Computed values

Formula  Space group  Case  Method  Remark  Result
B2 NiMn  Pm-3m  Zn substituting for Mn, 25% Zn  r2SCAN  -  D(E) averaged from about 0.4 eV below to about 0.4 eV above E_F 0.410 states/eV per atom; spin polarisation in the vicinity of the Fermi level -20.84 %; total spin magnetic moment of the cell 14.34 Bohr magnetons; maximum atom-resolved spin moment 3.735 Bohr magnetons
Zn4Cu3Ag  #166  -  LDA  -  D(E) averaged from about 0.4 eV below to about 0.4 eV above E_F 0.261 states/eV per atom; energy of mixing ΔE_mix (reference states: ZnAg and ZnCu, both in space group Fd-3m) 23.92 meV per atom
BaVRuO6(11-20)  #149  t_film = 5.1 Å  PBEsol+DMFT  not the ground state  largest long-lived d-shell local moment in the paramagnetic state 0.722 Bohr magnetons; instantaneous d-shell moment (maximum over sites) 1.569 Bohr magnetons
Y2Ge3N4O3(100)  #113  t_film = 11.7 Å  HSE06  -  E_vac − E_VBM 6.1 eV
YBiO3  #15  -  r2SCAN  -  a 10.43 Å; b-axis lattice constant 6.216 Å; length of lattice vector c 10.65 Å
Hf2ZrNbN4  #25  neutral vacancy on the Hf sublattice (V_Hf) (site 1 of 2), 32 atoms per supercell  PBEsol  -  D(E) averaged from about 0.4 eV below to about 0.4 eV above E_F 0.306 states/eV per atom
ZrTi2AgN  #123  -  rev-vdW-DF2  doubtful: it includes the strain energy of another functional's geometry  formation energy per atom -0.9 eV per atom
beta-PtO2(110)  #58  t_film = 15.9 Å  r2SCAN  -  avg. NN distance r_NN 1.998 Å; film thickness t from the outermost nuclear positions 15.32 Å; minimum interatomic distance 1.985 Å
Zr4NiCu(100)  #97  t_film = 9.8 Å  r2SCAN  -  work function φ 3.1 eV
BaRh2Zn  #166  -  HSE06  -  K_0 77 GPa
Li3RuO4  #13  -  PBEsol  -  maximum atom-resolved spin moment 1.419 Bohr magnetons
YScMn2CSi2  Cm  (010) surface, 7.4 Å film  HSE06  -  computed energy band gap 0.0 eV